According to r2SCAN+SOC, AuCu3-type YTl3 in Pm-3m, no. 221 has a theoretical band gap of 0.00 eV. Experiment gives YTl3 (Pm-3m) a band gap of 0 eV (L1_2, a metal, no gap). According to DFT (PBEsol), the strontium lead tin oxide Sr2PbSnO in P4/mmm, no. 123 has a theoretical band gap of 0.00 eV.